Computed values

| Compound | Symmetry | Method | Volume [Å³/atom] |
|---|---|---|---|
| ordered Cs0.5Rb0.5FeO2 | I-4, no. 82 | r²SCAN | 17.6 |